DFT results

formula; space group; functional; mean Bader charge on calcium atoms [e]; mean Bader charge on iridium atoms [e]; mean Bader charge on gallium atoms [e]; mean Bader charge on aluminum atoms [e]
Ca2Ir2Ga3Al; Cm, No. 8; DFT (r2SCAN); 1.40; -2.24; 0.06; 1.50